DFT results

compound	symmetry	functional	remark	result
Pb2IrO3	Immm	HSEsol	-	mean atomic volume 15 Å³/atom
B2NAs	R3m	r2SCAN	-	mean atomic volume 10 Å³/atom
Ti2CuAs4	P-4m2	PBEsol	-	near-Fermi-level density of states (DOS, window half-width ≈ 0.2 eV) 0.398 states/eV per atom; G_VRH 48.89 GPa; modulus of elasticity (Hill average) 128.6 GPa; elastic stiffness coefficient c11 185.0 GPa; elastic stiffness coefficient c12 100.0 GPa; elastic stiffness coefficient c13 90.54 GPa
Sr3Tl2As4	C2/m	PET-OMAD-S (machine-learned potential)	without LO-TO splitting	highest optical phonon frequency at Γ 180 cm⁻¹